With DFT (r2SCAN), we obtain for a Ga atom (bonded to 4 O; 3.50 Å from the defect) at an O vacancy (charge 0; the missing O was bonded to 1 In and 2 Ga; nearest metals Ga at 1.7 Å, In at 1.9 Å, Ga at 2.4 Å, In at 3.3 Å and Ga at 3.4 Å) in a-InGaZnO4 (cooling rate 3 K/ps) (remark: such values missed their lab check; a learned potential made the glass) a C_Q(⁷¹Ga) of 16.1 MHz and a ηQ of 0.16.

With RPBE-D3//r2SCAN+rVV10, we obtain for SiMe2Cl2 adsorbed on bare anatase TiO2(101) (coverage 0.86 per nm², reacted: split into SiC2H6Cl (on O and Ti) and Cl (on Ti), 1 Si-Cl bond opened) (remark: not checked against measurements; other products may be lower) an energy of reactive adsorption from the gas phase, negative for exothermic adsorption of -1.14 eV.